First-principles data

1. CaLu₂Pd₃ (P4/mmm): r2SCAN, for the best-conducting or the mean polarisation lowest plasmon excitation energy (polarization-averaged or polarized along the best-conducting direction) 11.03 eV